Calculated properties

ordered Sb2Se0.5S2.5, 2D sheet
functional: HSEsol
remark: doubtful: it includes the strain energy of another functional's geometry
energy of mixing from Sb2S3 and Sb2Se3 as such sheets: 1.999 meV/atom